DFT results

compound, space group, theory, result
tetragonal CsAgCl2, -, DFT (PBEsol), magnitude ratio of negative to positive mode contributions to the CTE at room temperature (PBEsol) 0.0 %; adiabatic dT/dP at room temperature (DFT-PBEsol) 27.8 K/GPa
K4BaP2, R3m, DFT (PBEsol), magnitude ratio of negative to positive mode contributions to the CTE at room temperature (PBEsol) 0.0 %; adiabatic dT/dP at room temperature (DFT-PBEsol) 22.6 K/GPa
CsLiBrCl, P4/nmm, DFT (PBEsol), magnitude ratio of negative to positive mode contributions to the CTE at room temperature (PBEsol) 0.0 %; adiabatic dT/dP at room temperature (DFT-PBEsol) 35.4 K/GPa
cesium sodium rhodium fluoride Cs2NaRhF6, Fm-3m, DFT (PBEsol), magnitude ratio of negative to positive mode contributions to the CTE at room temperature (PBEsol) 0.0 %